According to r2SCAN, Al2O3 (alumina) (Pmc2_1) has a total magnetic moment per atom of 0.0 μB per atom. At the linear response in r²SCAN level, Zr2Nb2Zn (P4/mmm) shows an electron-phonon interaction constant λ of 0.80.